{"formula": "Au_ad on free-standing ML SnO", "xc": "rev-vdW-DF2", "remark": "not checked against measurements", "neutral-state formation energy with face-centred cubic gold as the reference phase [eV]": 1.58}
{"formula": "Heusler Ni2NbGa", "sg": "Fm-3m", "case": "r2SCAN structure", "xc": "r2SCAN + Boltzmann transport with a constant relaxation time", "remark": "this method missed its lab check on Hall coefficients for a constant mean free path; the lattice has imaginary phonons at 295 K in one or more functionals", "ordinary Hall effect (OHE) coefficient at 295 K (weak field, negative for electrons) [×10⁻¹⁰ m³/C]": 1.60}
{"formula": "reaction RuCp2* → Ru(cyclo[CCHCHCHCH])(Cp)* + H* on Ru(0001) precovered with 1.3 (Cp) per nm²", "case": "supercell area of 1.59 nm²", "xc": "r2SCAN+rVV10//rev-vdW-DF2", "remark": "the same calculation in rev-vdW-DF2 missed its lab check on clean surfaces' barriers; the top lies below the separated reactants or products", "reaction barrier measured from the adsorbed reactant [eV]": -0.03}
{"formula": "substitutional Ge at a site 1.9 Å below the Pd(100) surface", "xc": "rev-vdW-DF2", "height h of Ge above the top atoms of the bare surface [Å]": -1.85, "Ge off-centering distance [Å]": 0.08, "d_min(Ge–Pd) [Å]": 2.67, "net Bader charge of Ge [e]": 0.61, "largest shift in a host atom's position [Å]": 0.03}
{"formula": "aqueous-phase B–O cleavage of the borosilicate glass model B(OH)F–OSi(OH)₃ by the HF/H₃O⁺ combination", "case": "3 more waters included explicitly, 1 mol dm⁻³ etchant with its components already associated, proceeds associatively", "xc": "LC-ωPBE-D3(BJ)/SMD//B3LYP-D4", "remark": "this method missed its lab check; rough, as its top isn't a saddle", "Gibbs energy of activation at 25 °C taken as the largest increase from the reactants or any preceding minimum on or off the reaction path [kJ/mol]": 51.0, "decadic logarithm of the Eyring–Polanyi rate per bond in s⁻¹ at 25 °C with the pre-formed etchant complex at 1 mol dm⁻³": 3.9}
{"formula": "perovskite compound LaLuO₃", "case": "(001) film, biaxial ε∥ = 0%, SG Pnma, pc axes a ≤ b, monodomain, 0 K, const. strain", "xc": "LDA", "remark": "not checked against measurements", "large-signal out-of-plane permittivity over ±1 MV/cm": 27.2, "through-thickness polarization induced by a 1 MV/cm field [μC/cm2]": 2.32, "capacitive energy density at 1 MV/cm (E ⊥ film plane) [J/cm³]": 1.17}
{"formula": "slab model of the tetragonal ZrO₂ (112) surface (P42/nmc, free-standing, 8 cation layers)", "case": "indexing cell 3.6 Å × 3.6 Å × 5.2 Å, H₂O uptake of 1 per 37 Å² per side", "xc": "r2SCAN+rVV10", "remark": "not checked against measurements; it may have no barrier to the lower form; sensitive to the arrangement of H; only metastable; the k-mesh can miss a band edge", "IP (average of both sides) [eV]": 7.29, "electron affinity averaged over both surfaces [eV]": 2.83, "theoretical E_gap (counting any surface states) [eV]": 4.5}
{"formula": "an O vacancy near the interface of amorphous HfO2 on amorphous InGaZn4O7", "case": "0.6 Å into the amorphous InGaZn4O7 from interface 1, total charge 0, reaction: the O vacancy + H2 → 2 H on its cations", "xc": "HSE06", "remark": "one path at one site in one model; the H2 is bound to the site; the reactants have a lower arrangement; the products have a lower arrangement; not checked against measurements", "ΔE_rxn [eV]": -1.32}
{"formula": "free-standing (-101) slab of monoclinic (P21/c) HfO₂ with 8 cation layers", "case": "HCl coverage of 3 per 35 Å² on each side", "xc": "one-shot HSE06 on r2SCAN+rVV10 orbitals and geometries", "remark": "not checked against measurements; some molecules are loosely bound and turn easily; sensitive to the arrangement of H; the k-mesh can miss a band edge", "EA (bulk band edge, mean of both faces) [eV]": 2.97}
{"formula": "the reaction MoCl5* → MoCl4* + Cl* on Mo(110) precovered with 3.6 C2H5 per nm²", "case": "1.12 nm² cell", "xc": "optB88-vdW//rev-vdW-DF2", "remark": "the same calculation in rev-vdW-DF2 missed its lab check on clean surfaces' barriers; the clean surface's value is doubtful; only an estimate, as no saddle converged; further bonds break past the saddle", "change in transition-state energy from the clean surface, with both energies relative to the gas [eV]": 0.59}
{"formula": "wurtzite AlN with B on 25% of the cation sites, with the dopants filling whole columns along c", "case": "stress-free, Al36B12N48 cell, single domain", "xc": "PBEsol", "remark": "not checked against measurements", "piezoelectric constant e33 [C m⁻²]": 1.46, "piezoelectric constant e31 [C m⁻²]": -0.55, "piezoelectric constant e15 [C m⁻²]": -0.21, "effective piezoelectric stress coefficient e31,f of a clamped film [C m⁻²]": -1.06}
{"formula": "a-SiO₂ with 4.1 F atoms/nm²", "case": "etch step (*O)2SiF2 + CF4(g) → (*O)SiF3 + *OCF3 (CF4 breaking the Si-O back bond), at the Si atom initially bonded to two F (1.56, 1.58 Å) and two O (1.60, 1.61 Å), 1.61 Å bond cleaved, 1.45 nm² surface cell", "xc": "RPBE//r2SCAN+rVV10", "remark": "not checked against measurements; an adsorbed atom ends beneath the surface; one patch of a glass that a learned potential made; one site of one small amorphous model; the surface is metastable, as it has a lower form", "ΔEr for the best of the sites examined (separated reactants to product) [eV]": 0.32}
{"formula": "clean RuAl(110) surface", "case": "C atom (bonded to 3 C, and to Ru of the surface) of intact adsorbed Ru(EtCp)2, surface coverage 1.00 nm⁻²", "xc": "PBEsol ΔSCF on r2SCAN+rVV10 geometries", "remark": "its lab check passed, but had no case like this; partly dissociated, with a bond stretched by over 18%; at best metastable, as a reacted form is lower", "C 1s BE (vs. EF, one-point calibration to experiment) [eV]": 284.51}
{"formula": "amorphous InGaZnO4 (cooled at 3 K/ps)", "case": "Ga atom (bonded to 4 O at 1.80 to 1.89 Å), defect-free, quenched sample 8", "xc": "r2SCAN with semicore states", "remark": "such values missed their lab check; a learned potential made the glass; the sign means little, as η is near 1", "⁷¹Ga quadrupole coupling C_Q (eQV_zz/h) [MHz]": 15.5}
{"formula": "bimolecular gas-phase insertion step SiH₂ + RhH(CO)₄ → Rh(SiH₃)(CO)₄", "xc": "PBE0-D3(BJ)//ωB97X-D3(BJ)", "remark": "the same calculation in ωB97M-V missed its lab check on transition metals' reaction enthalpies", "ΔHr(T = 298 K) [kJ/mol]": -286.0}
{"formula": "clean GaAs(110) surface", "case": "intact adsorbed MeOH, surface coverage 0.74 nm⁻²", "xc": "r2SCAN on r2SCAN+rVV10 geometries", "vacuum-level shift upon adsorption (vs. the adsorbate-free surface) [eV]": -0.54}
{"formula": "CH₃C(ads) → CH₃(ads) + C(ads) on Si-terminated Mo₃Si(110)", "xc": "harmonic transition-state theory on optB88-vdW//rev-vdW-DF2", "remark": "the same calculation in rev-vdW-DF2 missed its lab check on barriers", "lg(k_fwd/s⁻¹) at 200 °C": -5.9, "lg(k_fwd/s⁻¹) at 300 °C": -2.7, "lg(k_fwd/s⁻¹) at 400 °C": -0.4, "300 °C reverse rate constant per site at unit coverages, log10(k/s⁻¹)": 2.9}
{"formula": "bare W(110)", "case": "reaction [C2H3O2]* + Mo(NMe2)4 → NMe2* + [C2H3O2]Mo(NMe2)3* (Mo(NMe2)4 = tetrakis(dimethylamido)molybdenum) at a full inhibitor layer of acetic acid (bound by AcOH → C2H3O2* + ½ H2; 7.4 per nm²), 1.48 nm² cell, gas at 10 Pa", "xc": "transition-state theory on optB88-vdW//r2SCAN+rVV10", "remark": "not checked against measurements; from a constrained structure, not a true saddle; with estimated vibrations", "log k (base 10, k in s⁻¹) for the surface reaction from the adsorbed state at 250 °C": -70.2}
{"formula": "a-InGaZnO (In:Ga:Zn = 5:1:6)", "case": "O atom (neighbours Ga at 1.88 Å (which has 4 O), Zn at 2.00 Å (4 O), Zn at 2.01 Å (4 O), Zn at 2.18 Å (4 O)), no defects, quench #1, broadening = 1 eV, energy calibrated to expt. ZnO peak", "xc": "r2SCAN with a full core hole", "remark": "not checked against measurements; a learned potential made the glass", "O K-edge absorption cross section at the 1st of 3 peaks [Mb]": 1.16, "O K-edge XAS peak cross-section (peak 2 of 3) [Mb]": 1.12, "σ_peak (O K-edge XAS, peak 3 of 3) [Mb]": 0.49}
{"formula": "B-doped wurtzite Al₀.₆₇Sc₀.₃₃N with B on 16.7% of cation sites", "case": "Al₂₄Sc₁₆B₈N₄₈ SQS (one configuration), (0001) film strained biaxially by +2%, homogeneous +P to -P or reverse switching through the layered hexagonal structure", "xc": "LDA", "c-axis spontaneous polarization, half the polarization change on switching [μC/cm2]": 84.0}
{"formula": "a-InGaZnO (In:Ga:Zn = 1:4:1)", "case": "In atom (neighbours O at 2.09, 2.14, 2.15, 2.17, 2.21 and 2.27 Å; nearest metal Ga at 3.00 Å; 5.32 Å from the defect) at an O vacancy holding one H (charge 0; as H on metal; the missing O was bonded to 2 Ga and 1 Zn; nearest metals Ga at 1.8 Å, Ga at 2.0 Å, Zn at 2.1 Å, Ga at 2.9 Å and Ga at 3.6 Å)", "xc": "LAK on r2SCAN geometries", "remark": "not checked against measurements; a learned potential made the glass; it may ionize in a larger cell; the isotropic part lacks core polarization; this form is never the stable one in HSE06", "¹¹⁵In isotropic hyperfine coupling constant [MHz]": 116, "¹¹⁵In hyperfine coupling tensor principal component (smallest in magnitude) [MHz]": 114, "second-strongest principal hyperfine coupling to the indium-115 nucleus [MHz]": 115, "¹¹⁵In hyperfine interaction along the principal axis of strongest coupling [MHz]": 120}
{"formula": "PtAl", "sg": "P2₁3", "case": "freestanding 2.19 nm thick membrane with (100) surface orientation, made, 18 atomic layers, both surfaces Al/Pt-terminated and cut 0.92 Å above the next Al/Pt plane, T = 300 K, transport along the lower-conductivity in-plane <100> direction", "xc": "RPBE on rescaled r2SCAN geometries", "remark": "not checked against measurements", "ballistic conductance per unit width for a Fermi level shift of -0.2 eV [G₀/nm]": 8.33, "ballistic conductance per unit width for a Fermi level shift of -0.1 eV [G₀/nm]": 7.25, "ballistic conductance per unit width for a Fermi level shift of +0.1 eV [G₀/nm]": 5.45, "ballistic conductance per unit width for a Fermi level shift of +0.2 eV [G₀/nm]": 6.68}
{"formula": "the reaction AlCpI2* → AlCpI* + I* on Al-terminated θ-CuAl2(001)", "xc": "rev-vdW-DF2", "remark": "this method missed its lab check", "energy of the activated complex relative to the reactant in the gas phase [eV]": -1.95}
{"formula": "H₂S adsorbed at a hydroxylated wurtzite ZnO(0001) surface bearing 5.6 OH in bridging sites per nm²", "case": "molecular adsorption, coverage 0.92 nm⁻²", "xc": "HSE06-D3//r2SCAN+rVV10", "remark": "not checked against measurements; the slab has an unscreened polarization field; at best metastable, as a reacted form is lower in r2SCAN+rVV10; a bond of the surface opens", "Ead (negative values indicate attraction to the surface) [eV]": -0.55}